{"formula": "NbV3", "sg": "Cmcm", "xc": "PET-OMat-S (machine-learned potential)", "ΔHf [eV/atom]": 0.05}
{"formula": "KIn2TiCl6", "sg": "R3", "xc": "r2SCAN", "remark": "doubtful: it includes the strain energy of another functional's geometry", "ΔHf [eV/atom]": -1.56}
{"formula": "AlAs4Ga4N", "sg": "R3m", "xc": "PET-MAD-S 1.6 (machine-learned potential)", "ΔHf [eV/atom]": -0.36}
{"formula": "Al2MgO6Si", "sg": "R3", "xc": "HSE06", "ΔHf [eV/atom]": -3.01}
{"formula": "Ag5Mn3", "sg": "P2/m", "xc": "BEEF-vdW", "remark": "doubtful: it includes the strain energy of another functional's geometry", "ΔHf [eV/atom]": 0.26}
{"formula": "CoNi2Pb", "sg": "F-43m", "xc": "PBEsol", "ΔHf [eV/atom]": 0.28}
{"formula": "Pt5SbSc", "sg": "P4/mmm", "xc": "HSE06", "ΔHf [eV/atom]": -0.95}
{"formula": "V5RuSi2", "sg": "P-4m2", "xc": "PET-OMat-S (machine-learned potential)", "ΔHf [eV/atom]": -0.54}
{"formula": "AsBaCdNa", "sg": "P4/nmm", "xc": "PET-OMat-S (machine-learned potential)", "ΔHf [eV/atom]": -0.43}
{"formula": "CGaNbTi", "sg": "P-6m2", "xc": "AM05", "ΔHf [eV/atom]": -0.75}
{"formula": "AuY2Zn3", "sg": "P4mm", "xc": "r2SCAN", "ΔHf [eV/atom]": -0.38}
{"formula": "Ag12CuIn3", "sg": "P4/mmm", "xc": "AM05", "remark": "doubtful: it includes the strain energy of another functional's geometry", "ΔHf [eV/atom]": -0.02}
{"formula": "Bi4CoRh3S4", "sg": "R3", "xc": "rSCAN", "remark": "doubtful: it includes the strain energy of another functional's geometry", "ΔHf [eV/atom]": -0.41}
{"formula": "CoAl", "sg": "P213", "xc": "MS2", "remark": "doubtful: it includes the strain energy of another functional's geometry", "ΔHf [eV/atom]": -0.42, "lab value": "CoAl (Pm-3m): formation enthalpy = -113 kJ/mol"}
{"formula": "Al6LaMn", "sg": "P4/mmm", "case": "spins ferromagnetic", "xc": "r2SCAN", "ΔHf [eV/atom]": -0.27}
{"formula": "Al2B6Zn", "sg": "P6_3/mmc", "xc": "LDA", "remark": "doubtful: it includes the strain energy of another functional's geometry", "ΔHf [eV/atom]": 0.05}
{"formula": "MnNiSc2", "sg": "P4/mmm", "xc": "PET-OMat-S (machine-learned potential)", "ΔHf [eV/atom]": -0.22}
{"formula": "Be2Ge", "sg": "Fm-3m", "xc": "PBEsol", "ΔHf [eV/atom]": 0.21}
{"formula": "In5PBi2Sb2", "sg": "I-4m2", "xc": "N12", "remark": "doubtful: it includes the strain energy of another functional's geometry", "ΔHf [eV/atom]": 0.03}
{"formula": "Co3IrMoNi3", "sg": "P-4m2", "xc": "PBEsol", "ΔHf [eV/atom]": 0.03}
{"formula": "Au2AlGaS4", "sg": "I222", "xc": "BEEF-vdW", "remark": "doubtful: it relaxed to a cell whose proportions differ from the given one's by over 8%", "ΔHf [eV/atom]": -0.65}
{"formula": "BiI6MgNa", "sg": "P312", "xc": "LDA", "remark": "doubtful: it includes the strain energy of another functional's geometry", "ΔHf [eV/atom]": -1.16}
{"formula": "O3Y2Zr", "sg": "P-3m1", "xc": "PBEsol", "ΔHf [eV/atom]": -2.79}
{"formula": "B2Cu2S3Se", "sg": "C2", "case": "C2 order with 42% unlike pairs", "xc": "PET-OMAD-S (machine-learned potential)", "ΔHf [eV/atom]": -0.35}
{"formula": "Ca4O2SeTe", "sg": "Amm2", "xc": "MACE-MPA-0 (machine-learned potential)", "ΔHf [eV/atom]": -2.34}
{"formula": "C30H36Br2N2O4", "sg": "P-1", "xc": "LAK", "remark": "doubtful: it includes the strain energy of another functional's geometry", "ΔHf [eV/atom]": -0.29}
{"formula": "rocksaline MgMoN2", "xc": "PBEsol", "ΔHf [eV/atom]": -1.08}
{"formula": "SnAl2GeP4", "sg": "Fmm2", "xc": "LAK", "remark": "doubtful: it includes the strain energy of another functional's geometry", "ΔHf [eV/atom]": -0.18}
{"formula": "Sr2Ca3Pt2", "sg": "C2/m", "xc": "r2SCAN", "ΔHf [eV/atom]": -0.67}
{"formula": "NiPtTiZn", "sg": "I-4m2", "xc": "r2SCAN", "ΔHf [eV/atom]": -0.68}
{"formula": "CuLa2Ni", "sg": "P4/mmm", "xc": "SevenNet-0 (machine-learned potential)", "ΔHf [eV/atom]": -0.23}
{"formula": "SrMoSe3", "sg": "Pm-3m", "xc": "r2SCAN", "ΔHf [eV/atom]": -0.85}